First-principles data

Calculations on KMnTiCl6 (C2/c) with HSE06 yield a theoretical smallest direct gap of 2.72 eV.
Calculations on K$_{3}$YSb$_{2}$Te$_{6}$ (C2/m) with r2SCAN+rVV10 yield a theoretical smallest direct gap of 1.81 eV and a theoretical E$_{g}$^SOC of 1.50 eV.
Calculations on Ti$_{6}$FeCo (I4/mmm) with r²SCAN yield an interband imaginary permittivity ε″ at 0.5 eV of 56, an interband imaginary permittivity ε″ at 0.75 eV of 49, an interband imaginary permittivity ε″ at 1 eV of 38, an interband imaginary permittivity ε″ at 1.25 eV of 31, an interband imaginary permittivity ε″ at 1.5 eV of 25 and an interband imaginary permittivity ε″ at 2 eV of 23.
Calculations on Ir$_{2}$InGa (P4/mmm) with r²SCAN (remark: metallic, and in good metals electrons carry most of the heat) yield an electronic contribution to the thermal conductivity (WF law, PBEsol, 300 K) of 110 W m-1 K-1, a bulk/shear modulus ratio of 2.68, a v$_{l}$ of 4.60 km/s, a S-wave velocity V$_{S}$ of 2.30 km/s, an average sound velocity of 2.58 km/s, a Debye temp. of 309 K and a glass limit of κ$_{lat}$ of 0.83 W m-1 K-1.
Calculations on Cs$_{2}$NaUOF$_{5}$ (I4mm) with r2SCAN+U shifted to the HSE06 gap yield a n$_{o}$(589 nm) of 1.57 and a n (E ∥ c, λ = 589 nm) of 1.63.
Calculations on Ni$_{4}$InSb$_{12}$ (Im$\bar{3}$) with r²SCAN (remark: metallic, and in good metals electrons carry most of the heat) yield a bulk/shear modulus ratio of 2.30, a v$_{l}$ of 4.07 km/s, a S-wave velocity V$_{S}$ of 2.14 km/s, an average sound velocity of 2.39 km/s, a Debye temp. of 249 K and a glass limit of κ$_{lat}$ of 0.57 W m-1 K-1.
Calculations on Zn6O(BO3)3(OH) (R3c) with r²SCAN yield an electron effective mass in the ab plane of 0.46 mₑ and a conduction-band effective mass along c of 0.44 mₑ.
With HSE06, we obtain for ClCuErO6Te2 (P21/c, No. 14) (remark: 4f levels left out) a theoretical smallest direct gap of 3.88 eV.
Calculations on Y$_{3}$Zn (Cmcm) with r²SCAN yield a net magnetic moment μ of 0.00 Bohr magnetons per atom.
Calculations on MgMnF$_{5}$ (P$\bar{1}$) with r2SCAN+U yield a mean Mg Bader volume of 4.7 Å3, a mean Mn Bader volume of 7.7 Å3 and a mean F Bader volume of 14.9 Å3.
With r2SCAN+rVV10, we obtain for C$_{5}$H$_{12}$N$_{8}$O$_{8}$ (I$\bar{4}$) a 2p orbital population per N atom (occupied states) of 2.6 and a DOS-weighted average of E − E$_{VBM}$ over occupied N 2p states of -5.87 eV.
Calculations on BaAu$_{6}$Sn$_{8}$ (R$\bar{3}$) with r²SCAN yield a Ba 5d PDOS at E$_{F}$ (states/eV/Ba atom) of 0.46, an Au 5d PDOS at E$_{F}$ (states/eV/Au atom) of 0.087, a Sn 5s PDOS at E$_{F}$ (states/eV/Sn atom) of 0.071 and a Sn 5p PDOS at E$_{F}$ (states/eV/Sn atom) of 0.54.